DFT results

HfGe, film, in (001) orientation,, ~10 Å thick, outermost Ge replaced by Pb / LDA / work function φ: 4.25 eV
Ca2CuFeO3Se [P4/nmm] / HSE03 / magnetic moment per atom: 0.62 μ_B/atom
CuBiO3 [Pnma, No. 62] / MACE-MPA-0 (machine-learned potential) (remark: without LO-TO splitting) / highest Γ-point phonon frequency: 516 cm-1
Hf2ZrNi4Sb4 [I-42m, No. 121], Co-on-Ni substitution, 1 out of 16 / PBEsol (remark: doubtful: the moment doesn't fit the electron count, so bands are partly filled on this k-mesh) / total magnetic moment per cell: 0.553 μB / largest atomic spin magnetic moment: 0.313 μB
K2TaNbO6 [Cm, No. 8], neutral K vacancy defect (site 1 of 2), 30-atom supercell / DSH / theoretical energy gap between occupied and unoccupied states: 0.000 eV / largest atomic spin magnetic moment: 0.102 μB
ZrNiIr [Imma] / LDA (remark: doubtful: it includes the strain energy of another functional's geometry) / ΔHf: -0.64 eV per atom
ScHfIrCo [F-43m, No. 216] / PBEsol / Debye temperature ΘD from the average sound velocity: 311.4 K
Mn2Pd6Ag [C2/m], (100) surface, 12.3 Å film / r²SCAN (remark: not the ground state) / surface energy: 1.71 J m⁻²
kesterite CZTSe, Ru-on-Sn substitution, 1 out of 4 / r²SCAN / energy of substitution: 1.48 eV
Rb2LiRhBr6 [P-3m1, No. 164], (11-20)-oriented surface, 14.5 Å thick / HISS / theoretical band gap Eg: 3.53 eV
BiRu3O6 [R3, No. 146], Pb-on-Ru substitution (site 2 of 3), 1 out of 9 / rMS-RPBEl (remark: doubtful: it includes the strain energy of another functional's geometry) / energy of substitution: -0.03 eV
CaMgZn2Al2 [P-3m1], Hg substituting for Zn, 1 in 12 / PBEsol / energy of substitution: -0.31 eV